First-principles data

Formula	Case	Functional	Volume [Å³/atom]
half-Heusler IrTiAs	-0.5% biaxial strain in the (001) plane	DFT (LDA)	16